First-principles data

At the rSCAN level, Al2TeSe in P-6m2, no. 187 shows a me* of 0.56 m_e.

According to LDA, CuGaSeTe in I2_12_12_1, no. 24 (under biaxial strain of +2% in the (001) plane) has an average volume per atom of 23.7 Å^3/atom.

According to PBEsol, SnGe3 in P-3m1 (-1.6% biaxial strain in the (0001) plane) has a lowest zone-center optical phonon frequency (negative if imaginary) of 34.91 cm⁻¹.

According to PBE, Ti2SO in Imm2, no. 44 ([100] axis strained by +2%, remaining dimensions unchanged) has a calculated bandgap of 0.00 eV.